Calculated properties

[a search for hops corrected in HSE06 (with a learned potential, which alone relaxed some or all structures)] InTlCl2 (Fm-3m), ion: Cl, by: vacancy, directions: 3 (remark: here with no correction for the supercell's size): V_Cl diffusion barrier E_mig for transport in all three directions at the HSE06 level = 0.03 eV